{"compound": "B2 PdCu", "space_group": "Pm-3m", "system": "Mo_Pd, on 1 of 16 sublattice sites", "method": "DFT (r2SCAN)", "electronic density of states near the Fermi level (within about 0.4 eV) [states/eV per atom]": 0.602, "DOS spin polarization near E_F [%]": 12.42}
{"compound": "Ag3Al5", "space_group": "P2/m", "system": "V_Al^{×} (next to 4 Ag and 8 Al), calculated in a cell of 32 atoms", "method": "r2SCAN+rVV10", "electronic density of states near the Fermi level (within about 0.4 eV) [states/eV per atom]": 0.322}
{"compound": "MgAg5Bi2Se8", "space_group": "P1", "system": "close pair", "method": "SG4", "electronic density of states near the Fermi level (within about 0.4 eV) [states/eV per atom]": 0.525}
{"compound": "TiAuAl2", "space_group": "P4/mmm", "method": "MS2", "electronic density of states near the Fermi level (within about 0.4 eV) [states/eV per atom]": 0.458}
{"compound": "HfNbPtS6", "space_group": "P3m1", "method": "r2SCAN+rVV10", "electronic density of states near the Fermi level (within about 0.4 eV) [states/eV per atom]": 0.233}
{"compound": "Zr3C2S", "space_group": "P63/mmc", "system": "neutral S-on-C antisite, 48-atom cell", "method": "DFT (r2SCAN)", "electronic density of states near the Fermi level (within about 0.4 eV) [states/eV per atom]": 0.287}
{"compound": "LaGa6Al", "space_group": "P4/mmm", "system": "Tl_Al, on 1 of 4 sublattice sites", "method": "DFT (r2SCAN)", "electronic density of states near the Fermi level (within about 0.4 eV) [states/eV per atom]": 0.324}
{"compound": "RuCoGaSi", "space_group": "F-43m", "system": "V_Co^{×}, calculated in a cell of 32 atoms", "method": "hybrid DFT (HSE06)", "electronic density of states near the Fermi level (within about 0.4 eV) [states/eV per atom]": 0.213}
{"compound": "Y2IrRh3Ge4", "space_group": "C222", "system": "Si_Ge (next to 1 Ge and 4 Rh), on 1 of 12 sublattice sites", "method": "rev-vdW-DF2", "electronic density of states near the Fermi level (within about 0.4 eV) [states/eV per atom]": 0.449}
{"compound": "Pd7BiAs2", "space_group": "Fmmm", "method": "DFT-PBEsol", "electronic density of states near the Fermi level (within about 0.4 eV) [states/eV per atom]": 0.470}
{"compound": "BaBi4O6Cl2", "space_group": "I4/mmm", "method": "DFT (r2SCAN)", "electronic density of states near the Fermi level (within about 0.4 eV) [states/eV per atom]": 0.116}
{"compound": "TaSi3C4", "space_group": "Amm2", "system": "Nb_Ta, on 1 of 4 sublattice sites", "method": "MS-B86bl", "electronic density of states near the Fermi level (within about 0.4 eV) [states/eV per atom]": 0.269}
{"compound": "HfNi3Ge2", "space_group": "P63/mmc", "method": "DFT (r2SCAN)", "electronic density of states near the Fermi level (within about 0.4 eV) [states/eV per atom]": 0.550}
{"compound": "In2S", "space_group": "R-3m", "system": "neutral In interstitial, 24-atom cell", "method": "HSE12s", "electronic density of states near the Fermi level (within about 0.4 eV) [states/eV per atom]": 0.274}
{"compound": "uranium antimonide", "space_group": "Fm-3m", "system": "U_Sb^{×}, calculated in a cell of 32 atoms", "method": "DFT-PBEsol", "electronic density of states near the Fermi level (within about 0.4 eV) [states/eV per atom]": 3.032, "DOS spin polarization near E_F [%]": 72.05, "total magnetic moment per cell [μB]": 33.39, "highest spin moment of any atom [μB]": 2.198}
{"compound": "Ta6AlGe", "space_group": "Pm-3", "method": "OFR2", "electronic density of states near the Fermi level (within about 0.4 eV) [states/eV per atom]": 1.056}
{"compound": "La2AgIn3", "space_group": "P3m1", "system": "neutral La vacancy (site 2 of 2), 36-atom cell", "method": "DFT-PBEsol", "electronic density of states near the Fermi level (within about 0.4 eV) [states/eV per atom]": 0.596}
{"compound": "Mg2Rh5B2Ge", "space_group": "P4/mbm", "system": "Al_Ge, on 1 of 4 sublattice sites", "method": "r2SCAN+SOC", "electronic density of states near the Fermi level (within about 0.4 eV) [states/eV per atom]": 0.221}
{"compound": "ordered BaZnSi0.5Sn0.5", "space_group": "P-6m2", "method": "hybrid DFT (HSE06)", "electronic density of states near the Fermi level (within about 0.4 eV) [states/eV per atom]": 0.261}
{"compound": "In4NPAs2", "space_group": "P-42m", "system": "V_As^{×}, calculated in a cell of 32 atoms", "method": "hybrid DFT (HSE06)", "electronic density of states near the Fermi level (within about 0.4 eV) [states/eV per atom]": 0.142}
{"compound": "Sr2IrZn", "space_group": "R3m", "system": "Sr_i^{×}, calculated in a cell of 28 atoms", "method": "r2SCAN+SOC", "electronic density of states near the Fermi level (within about 0.4 eV) [states/eV per atom]": 0.601}
{"compound": "Sc4TiAl3", "space_group": "P4/mmm", "system": "V_Sc^{×}, calculated in a cell of 32 atoms", "method": "DFT (r2SCAN)", "electronic density of states near the Fermi level (within about 0.4 eV) [states/eV per atom]": 0.596, "DOS spin polarization near E_F [%]": 4.12, "total magnetic moment per cell [μB]": 12.52, "highest spin moment of any atom [μB]": 1.622}
{"compound": "Hf5Nb3In4", "space_group": "Cm", "method": "DFT-PBEsol", "remark": "doubtful: it relaxed to a cell whose proportions differ from the given one's by over 8%", "electronic density of states near the Fermi level (within about 0.4 eV) [states/eV per atom]": 0.812, "polycrystalline shear modulus in the Voigt-Reuss-Hill approximation [GPa]": 43.43, "isotropic Young's modulus in the Voigt–Reuss–Hill (VRH) scheme [GPa]": 117.0, "highest Gamma-point phonon wavenumber of the calculated cell [cm-1]": 199.9, "mixing energy relative to Nb2In and Hf2In in the Cmcm structure [meV/atom]": 12.27, "Poisson's ratio (Hill)": 0.347}
{"compound": "SrMgPd2Ga", "space_group": "I-4m2", "system": "Al_Ga, on 1 of 5 sublattice sites", "method": "MS-B86bl", "electronic density of states near the Fermi level (within about 0.4 eV) [states/eV per atom]": 0.441}